| Formula | Space group | System | Functional | Remark | Result |
|---|---|---|---|---|---|
| NbTa3Si2 | Fmm2 | - | PET-OMat-S (machine-learned potential) | - | volume 16.3 Å³/atom |
| orthorhombic YScInN<sub>3</sub> | Imm2 | -0.5% biaxial strain parallel to (001) | vdW-DF-cx | - | computed smallest direct gap 1.471 eV |
| PbGe2Te3 | Cm | +2% biaxial strain in the (001) plane, other dimensions held | LDA | - | energy relative to the unstrained cell 6.186 meV/atom; mean in-plane stress, positive in tension 1.748 GPa |
| Al4N3Sb | Pmm2 | - | PBEsol | without LO-TO splitting | top optical phonon 672 cm-1 |